First-principles data

[B2GP-PLYP-D3(BJ)//ωB97X-D3(BJ)] gaseous CF3OO⁺, triplet, in loosely held pieces, cation of: trifluoromethylperoxyl radical (remark: the singlet is spin-contaminated, so the true gap is probably about twice this): ΔE_elec(singlet − triplet) = 0.48 eV